Simulation summary

compound & symmetry & functional & formation energy [eV per atom] & measured \\
\hline
Y$_2$(SO$_4$)$_3$ (yttrium sulfate) & R$\bar{3}$c & r²SCAN & -2.32 & Y2(SO4)3 (phase not stated): formation enthalpy -3952 kJ/mol (298 K) \\
CoZr$_2$PTe$_2$ & R$\bar{3}$m & r²SCAN & -0.95 & - \\
Tl$_3$SbO & Cm & r2SCAN+rVV10 & -0.40 & - \\
intermetallic LiPd$_2$Sn & Fm$\bar{3}$m & r²SCAN & -0.64 & - \\
TaSi$_2$ (tantalum disilicide) & Fddd & r²SCAN & -0.43 & TaSi2 (P6222): formation enthalpy -28 kcal/mol, or -0.405 eV/atom (approximate value) \\
Zn4GaAl5S12 & P3m1 & HSE06 & -0.95 & - \\
Ca2Y2Mn2O9 & P321 & HSE06 & -2.71 & - \\
gallium aluminum titanium oxide Ga$_5$Al$_3$TiO$_{14}$ & P1 & PBEsol & -2.42 & - \\